1. orthorhombic MgBaF4 (Cmc2_1): r2SCAN+rVV10 static dielectric constant κ 9.9 [observed: MgBaF4 (Cmc21): static permittivity 10 (film)]